When TaSn$_3$Se$_8$ (P2/m) is calculated with PBE+D3(BJ), the formation energy from the elements is -0.44 eV per atom.